Computed values

In the lab, Bi2Te3 (R-3m) shows a smallest direct gap of 0.18 eV. Calculations on Bi2Te3 (P-3m1) with DFT-PBE yield a computed smallest valence-to-conduction band separation at the same k-point of 0.78 eV.
Calculations on rhombohedral LiMn$_{2}$AsO$_{6}$ (R3) with r2SCAN+U yield a computed smallest valence-to-conduction band separation at the same k-point of 1.91 eV.
Calculations on monoclinic ZnGaAsTe (Cc) with DFT-HSE06 yield a computed smallest valence-to-conduction band separation at the same k-point of 1.64 eV.
In experiments on FeF3 (R-3c), the density is 3.52 g/cm³ (293 K). Calculations on hexagonal iron fluoride FeF$_{3}$ (P6$_{3}$22) with DFT-HSE06 yield a computed smallest valence-to-conduction band separation at the same k-point of 5.39 eV and a ρ$_{calc}$ of 3.90 g/cm³.
With DFT-PBE, we obtain for cubic Li$_{6}$OS$_{2}$ (Fm-3m) a computed smallest valence-to-conduction band separation at the same k-point of 1.60 eV.
Calculations on PtCo₂Cl₆ (P-3m1) with r2SCAN+U yield a computed smallest valence-to-conduction band separation at the same k-point of 1.39 eV.
With DFT-HSE06, we obtain for Ir2SbAsTe2 (P21) a computed smallest valence-to-conduction band separation at the same k-point of 1.65 eV.
As measured, BeSe (F-43m) has a smallest direct gap of 5.5 eV (zincblende, direct gap at zone centre) and a density of 4.315 g/cm³ (sphalerite). With DFT-HSE06, we obtain for zincblende BeSe a computed smallest valence-to-conduction band separation at the same k-point of 5.43 eV, a ρ$_{calc}$ of 4.27 g/cm³ and a ΔE vs. competing phases of -939 meV/atom.
Calculations on tetragonal Tl$_{2}$HgGeTe$_{4}$ (I-42m) with DFT-HSE06 yield a computed smallest valence-to-conduction band separation at the same k-point of 0.90 eV.
With DFT-HSE06, we obtain for Ba4In2O5Cl4 (P4/mmm) a computed smallest valence-to-conduction band separation at the same k-point of 3.67 eV.
Calculations on monoclinic sodium manganese fluoride NaMnF$_{4}$ (P2$_{1}$/c) with DFT-r2SCAN yield a computed smallest valence-to-conduction band separation at the same k-point of 1.63 eV.
With DFT-HSE06, we obtain for tetragonal rubidium magnesium bromide Rb$_{2}$MgBr$_{4}$ (I4/mmm) a computed smallest valence-to-conduction band separation at the same k-point of 5.18 eV.
Calculations on tetragonal potassium magnesium aluminum selenide KMg$_{2}$AlSe$_{4}$ (I-42m) with DFT-HSE06 yield a computed smallest valence-to-conduction band separation at the same k-point of 2.98 eV.
Calculations on tetragonal WNBr$_{3}$ (P-42$_{1}$m) with r2SCAN+rVV10 yield a computed smallest valence-to-conduction band separation at the same k-point of 1.45 eV.
With DFT-HSE06, we obtain for hexagonal barium silver arsenide BaAgAs (P-6m2) a computed smallest valence-to-conduction band separation at the same k-point of 0.93 eV and a ρ$_{calc}$ of 6.31 g/cm³.
With DFT-HSE06, we obtain for trigonal cesium lead arsenide CsPbAs (P3m1) a computed smallest valence-to-conduction band separation at the same k-point of 0.92 eV.
Calculations on tetragonal ErBi$_{2}$O$_{4}$I (P4/mmm) with DFT-HSE06 (remark: 4f levels left out) yield a computed smallest valence-to-conduction band separation at the same k-point of 2.83 eV.
Calculations on monoclinic cesium cadmium bromide Cs$_{2}$CdBr$_{4}$ (P2$_{1}$/m) with DFT-PBE yield a computed smallest valence-to-conduction band separation at the same k-point of 3.39 eV.
Calculations on hexagonal thulium lutetium fluoride TmLuF$_{6}$ (P-6) with DFT-HSE06 (remark: 4f levels left out) yield a computed smallest valence-to-conduction band separation at the same k-point of 10.36 eV.
With DFT-HSE06, we obtain for monoclinic InTeBr (P2$_{1}$/c) a computed smallest valence-to-conduction band separation at the same k-point of 2.52 eV.
With DFT-HSE06, we obtain for tetragonal Cs$_{2}$Rb$_{2}$OCl$_{2}$ (I4/mmm) a computed smallest valence-to-conduction band separation at the same k-point of 2.08 eV.
Calculations on monoclinic Na$_{3}$LiGe$_{2}$O$_{6}$ (C2/m) with DFT-HSE06 yield a computed smallest valence-to-conduction band separation at the same k-point of 5.68 eV.
Calculations on HgAl2(PO4)2 (I-42m) with DFT-r2SCAN yield a computed smallest valence-to-conduction band separation at the same k-point of 4.92 eV.
Calculations on trigonal Tl$_{2}$SeO$_{3}$ (P-3m1) with DFT-HSE06 yield a computed smallest valence-to-conduction band separation at the same k-point of 3.40 eV.
With DFT-HSE06, we obtain for monoclinic Hf$_{2}$NbO$_{5}$N (Pc) a computed smallest valence-to-conduction band separation at the same k-point of 4.21 eV, a ρ$_{calc}$ of 8.95 g/cm³ and a ΔE vs. competing phases of 84 meV/atom.
With DFT-HSE06, we obtain for cubic cesium copper indium chloride Cs$_{2}$CuInCl$_{6}$ (Fm-3m) a computed smallest valence-to-conduction band separation at the same k-point of 1.23 eV.
Calculations on HgPtF4 (I4/mcm) with DFT-HSE06 yield a computed smallest valence-to-conduction band separation at the same k-point of 1.44 eV.
With r2SCAN+U, we obtain for monoclinic BaMnSi$_{2}$O$_{6}$ (P2$_{1}$) a computed smallest valence-to-conduction band separation at the same k-point of 3.84 eV.
Calculations on CsSn2Cl5 (I4/mcm) with DFT-PBE yield a computed smallest valence-to-conduction band separation at the same k-point of 3.18 eV.
Calculations on orthorhombic NaOH (Ama2) with DFT-HSE06 yield a computed smallest valence-to-conduction band separation at the same k-point of 5.69 eV.
Calculations on rhombohedral rubidium yttrium telluride RbYTe$_{2}$ (R-3m) with DFT-HSE06 yield a computed smallest valence-to-conduction band separation at the same k-point of 3.00 eV.
With r2SCAN+U, we obtain for orthorhombic barium nickel oxide BaNi$_{3}$O$_{6}$ (Cmcm) a computed smallest valence-to-conduction band separation at the same k-point of 1.13 eV.